Calculated properties

Crystal; System; Theory; Remark; Result
clean TiN(100); "reaction [C5H7O2]* + Ru(dmbd)(CO)3 → [C5H7O2]Ru(dmbd)(CO)2* + CO (Ru(dmbd)(CO)3 = tricarbonyl(2,3-dimethylbutadiene)ruthenium) at a full inhibitor layer of acetylacetone (enol) (bound by Hacac → C5H7O2* + ½ H2; 3.4 per nm²), lateral cell area: 1.78 nm²"; r²SCAN+rVV10; "not checked against measurements; from a constrained structure, not a true saddle"; transition-state energy (relative to the separated reactants) 4.85 eV
one Sn atom on free-standing monolayer 1H-MoS2 with two neighbouring empty S columns; where it lands, in a periodic sheet of 77 atoms; HSE06+rVV10 on r²SCAN+rVV10 geometries; -; "highest filled level relative to the vacuum (on the atom's side) -6.11 eV; lowest empty level relative to the vacuum (on the atom's side) -5.04 eV"
amorphous InGaZnO4 of low density (5.53 g/cm³); "In atom (bonded to 5 O; 3.25 Å from the defect) at an O vacancy (charge 0; the missing O was bonded to 2 In and 1 Ga; nearest metals In at 1.5 Å, In at 2.0 Å, Ga at 2.9 Å, Ga at 3.2 Å and In at 3.2 Å)"; LAK on r²SCAN geometries; "such values missed their lab check, which had only other elements; a learned potential made the glass"; quadrupole coupling C_Q of ¹¹⁵In -49 MHz
the reaction CHNH* → CNH* + H* on Si-terminated CoSi2(111); -; harmonic transition-state theory on RPBE//rev-vdW-DF2; the barrier may be too low, as DFT didn't follow the whole path; "log10 of the forward rate constant in s⁻¹ (200 °C) 1.8; log10 of the forward rate constant in s⁻¹ (300 °C) 3.9; log10 of the forward rate constant in s⁻¹ (400 °C) 5.3; log10 of the backward rate constant in s⁻¹ (300 °C, per site at unit coverages) 3.0"